CrGaAl (P42/mmc, #131) by r2SCAN → ρλ product along the least favorable axis 29.3 ×10⁻¹⁶ Ω m²
Mg2Ag (P-62m) by r2SCAN → ρλ product along the least favorable axis 14.3 ×10⁻¹⁶ Ω m²
CaRh3Sn6 (Cmcm) by r2SCAN → ρλ product along the least favorable axis 90.6 ×10⁻¹⁶ Ω m²
Sr2MgIn (Cmcm, #63) by r2SCAN → ρλ product along the least favorable axis 39.0 ×10⁻¹⁶ Ω m², current spin polarisation P 36 %